Simulation summary

| crystal | space group | case | theory | substitution energy [eV] |
|---|---|---|---|---|
| ScNi4Cd | F-43m | Fe substituting for Ni, 1 in 16 | DFT (r2SCAN) | 0.44 |